DFT results

Q: What does HISS give for W2TiSiC4 (P3m1) (+2% biaxial strain in the (0001) plane)?
A: The density of states within about 0.2 eV of the Fermi level is 0.366 states/eV per atom, the energy relative to the unstrained cell is 11.44 meV/atom and the mean in-plane stress, positive in tension is 7.390 GPa.

Task: estimate the rVV10 result for InAlSe2Te (Cm, no. 8) (+1.6% biaxial strain in the (001) plane).
Answer: density of states within about 0.2 eV of the Fermi level 0.101 states/eV per atom, energy relative to the unstrained cell 3.977 meV/atom and mean in-plane stress, positive in tension 1.460 GPa

Q: What does PBEsol+SOC give for RhCu (R-3m, no. 166) (on the lattice of PtCu)?
A: The density of states within about 0.2 eV of the Fermi level is 1.419 states/eV per atom and the largest spin moment on one atom is 0.002 μB.

Q: What does HSE06 give for RhCoP (P4/nmm)?
A: The density of states within about 0.2 eV of the Fermi level is 0.481 states/eV per atom.